Calculated properties

According to hybrid DFT (HSE06), a vacant O site near the interface of the HfO2/SiO2 stack on the (001) face of Si (0.9 Å into the amorphous HfO2 from interface 3, the second SiO2/HfO2 interface, bonded to 2 hafnium and 1 silicon atoms) (remark: one site in one model; one charge is only metastable; this method missed its lab check) has a thermodynamic transition level ε(+1/0) relative to the Si valence band maximum of -0.28 eV, an E_CBM(Si) − ε(+1/0) of 1.41 eV, a (+1/0) charge transition level above the a-HfO2 VBM of 2.93 eV, a thermodynamic transition level (+1/0), energy below the conduction band minimum of amorphous HfO2 of 2.62 eV, a (+1/0) charge transition level above the a-SiO2 VBM of 3.57 eV and a thermodynamic transition level (+1/0), energy below the conduction band minimum of amorphous SiO2 of 3.90 eV. According to HISS, Si-site P complexed with H in the vicinity of the Si(001)–Si3N4 interface (1.2 Å deep in Si, measured from interface 1) (remark: one site in one model; the same calculation in HSE06 missed its lab check) has a thermodynamic transition level ε(+2/0) relative to the Si valence band maximum of 0.37 eV. At the hybrid DFT (HSE06) level, an O vacancy with added 2 F near the interface of SiO2 on Si(001) (model 3) (0.3 Å deep in Si, measured from interface 1) (remark: one site in one model; one charge is only metastable; includes a wider rearrangement of the stack; this method missed its lab check) shows a thermodynamic transition level ε(+2/0) relative to the Si valence band maximum of -0.42 eV and a thermodynamic transition level ε(+1/0) relative to the Si valence band maximum of -0.99 eV. At the HISS level, N replacing Si near the interface of Si4O5N2 on Si(001) (7.3 Å deep in Si, measured from interface 1) (remark: one site in one model; the same calculation in HSE06 missed its lab check) shows a thermodynamic transition level ε(+1/0) relative to the Si valence band maximum of 0.25 eV and a thermodynamic transition level ε(0/-1) relative to the Si valence band maximum of 1.23 eV.